In3GaSe4 (R3m) was studied in PET-MAD-S 1.6+D3(BJ) (machine-learned potential), where its VRH shear modulus G equals 16.90 GPa, its isotropic Young's modulus in the Voigt–Reuss–Hill (VRH) scheme equals 42.80 GPa, its C11 equals 74.99 GPa, its C12 equals 23.42 GPa, its C13 equals 12.02 GPa and its C33 equals 43.20 GPa.

Within PET-OMat-S (machine-learned potential), In2Au2Sn3 (I4/mmm) is found to have a VRH shear modulus G of 5.08 GPa, an isotropic Young's modulus in the Voigt–Reuss–Hill (VRH) scheme of 14.74 GPa, a Poisson's ratio (Voigt–Reuss–Hill average) of 0.450, a longitudinal sound velocity v_l (polycrystalline) of 2.442 km s⁻¹, a S-wave velocity of the polycrystalline material of 0.735 km s⁻¹ and a Debye characteristic temperature from elastic data of 85.60 K.